The (100) face of tetragonal Cu2 Sb2 Sr1 (space group P4/nmm) (6.9 Å thin film) was studied in PET-OMat-S (machine-learned potential), where its surface energy per unit area equals 0.51 J/m^2.

scheelite-type hafnium germanate was studied in DFT (PBEsol), where its calculated bandgap energy equals 4.06 eV.

Within DFT (PBEsol), the (11-20) face of rhombohedral Li2 Nb1 O6 Ta1 (space group R-3) (7.8 Å thin film) is found to have an electron affinity χ of 4.20 eV.

A neutral Ga antisite on the Au site in tetragonal Al1 Au1 Ga1 (space group I-4m2) ((001) biaxial strain ε = +4.5%, 24-atom cell, relative to the pure elements) was studied in rev-vdW-DF2 (remark: doubtful: it includes the strain energy of another functional's geometry), where its defect formation enthalpy ΔH_f equals 1.09 eV.

rhombohedral ordered Si0.5Ge0.1Sn0.4 (space group R3m) was studied in DFT (r2SCAN) (remark: doubtful: it includes the strain energy of another functional's geometry), where its E_f equals 0.13 eV/atom.

trigonal Al4 In4 S3 Se3 Te2 (space group P3m1) was studied in PBE+D3(BJ)+SOC, where its volume per atom equals 26.8 Å³/atom.

Within DFT (PBEsol), a neutral Si monovacancy (site 3 of 6) in trigonal ordered Si0.5Ge0.5 (space group P3m1) (supercell of 36 atoms) is found to have an average outward displacement of the defect's nearest neighbors of -0.561 Å and a max. displacement of host atoms of 1.931 Å.

Within HSE06@PBE, sphalerite (zinc monosulfide) is found to have a calculated bandgap energy of 3.15 eV. When ZnS (F-43m) is measured, the band gap is 3.54 eV (zincblende, 300 K, direct).

The (11-20) face of delta-tungsten mononitride (space group P-6m2) (14.2 Å thin film) was studied in PET-OMAD-S (machine-learned potential), where its surface energy per unit area equals 1.87 J/m^2.

Within TPSS, rhombohedral ordered GaAs0.5Sb0.5 (space group R3m) is found to have an electronic DOS in a window of about ±0.4 eV centered on the Fermi energy of 0.042 states/eV per atom.

The (11-20) face of trigonal ordered Cd0.5Hg0.5Te (space group P3m1) (9.2 Å thin film) was studied in DFT (r2SCAN), where its ionization potential equals 5.42 eV.

Within DFT (PBE), orthorhombic Bi1 O4 Sc3 Se2 (space group Amm2) is found to have an average distance d_avg from Sc to the 4 nearest atoms of 2.085 Å.

Within DFT (PBEsol), the (100) surface of CoNiSi2 (space group P21) (13.2 Å film) is found to have a work function of 5.00 eV.

Within DFT (PBE), the (100) face of orthorhombic Ge2 Si1 (space group Pmn21) (8.0 Å thick hydrogen-passivated film) is found to have a slab thickness between the outermost non-H nuclei of 6.005 Å and a closest contact distance among atoms other than hydrogen of 2.410 Å.

Sn2Ge5C (space group Pm) was studied in DFT (PBEsol), where its E_f equals 0.53 eV/atom.

rhombohedral GST-124 (space group R3m) was studied in r²SCAN+rVV10, where its volume per atom equals 31.1 Å³/atom.

The (110) face of zircon-type hafnium(IV) silicate (9.4 Å thin film) was studied in DFT (PBE), where its surface energy per unit area equals 1.20 J/m^2.

Within DFT (PBEsol), the (110) face of tetragonal C2 V1 Zr1 (space group P4/mmm) (4.4 Å thin film) is found to have a surface energy per unit area of 1.48 J/m^2.

The (11-20) surface of B2NP (space group R3m) (8.7 Å film) was studied in rVV10, where its electron affinity χ equals 4.65 eV.

Within DFT (PBEsol), AlB2-type yttrium diboride is found to have an electronic DOS in a window of about ±0.4 eV centered on the Fermi energy of 0.342 states/eV per atom.

The (10-10) face of B4 magnesium selenide (3.7 Å thin film) was studied in HSE06@PBE, where its calculated E_g^dir equals 4.074 eV. In experiments on bulk MgSe (zinc blende, F-43m), the band gap is 4.05 eV (300 K).

Within r²SCAN+rVV10, a sheet of BN (space group P-6m2) (5 layers) is found to have a direction-averaged hole mass m_h (harmonic mean) of 2.592 m_0.

The (100) face of tetragonal hafnium(IV) oxide (space group P42/nmc) (8.9 Å thin film) was studied in DFT (PBE) (remark: doubtful: it includes the strain energy of another functional's geometry), where its surface energy per unit area equals 1.42 J/m^2.

Within DFT (r2SCAN), the (010) face of orthorhombic Pb1 S2 Sn1 (space group Amm2) (6.1 Å thin film) is found to have an electron affinity χ of 3.93 eV.